Calculated properties

Crystal	Space group	Theory	Volume [Å³/atom]
WZrBaN$_4$	#148	r2SCAN	18.1
In$_2$Ca	#74	r2SCAN	27.3